[DFT-LDA] TiP₂O₆F₂ (space group #164), 2D slab, 3L: hole eff. mass (directional harmonic avg.) = 1.241 m_e
[HSE06 hybrid DFT] europium dichloride (space group #62): net spin moment = 2.3 μB/atom
[DFT (PBEsol)] YCuPb (space group #186), (101̄0) surface, 11.8 Å thick film: surface energy = 1.5 J/m2
[DFT (PBEsol)] FrTlCl3, (110) film, about 8 Å thick, with I for the outermost Cl: IP = 5.4 eV
[r2SCAN+rVV10] BaMg2Sn2 (space group P4/nmm), (100) surface, 7.3 Å film: work function = 3.6 eV
[r2SCAN+SOC] purple plague (AuAl₂) (space group #225), (311) surface, 12.7 Å thick film: work function = 4.7 eV
[r2SCAN meta-GGA] ZrAg₂ (space group #139), (100) surface, 8.8 Å thick film: work function = 3.9 eV
[r2SCAN meta-GGA] ordered Sn₀.₁₂₅Ge₀.₈₇₅Se₀.₃₇₅Te₀.₆₂₅ (space group #6): a-axis length = 8.868 Å, cell length b = 4.134 Å, unit-cell parameter c = 12.44 Å